ZnCd3MgTe5 in R3m / LDA / hole effective mass (harmonic mean over directions): 0.176 m₀
Ga5AuTi6 in Immm, (001) surface, 5.9 Å slab / r2SCAN / average DOS within approximately ±0.2 eV of the Fermi level: 1.113 states/eV per atom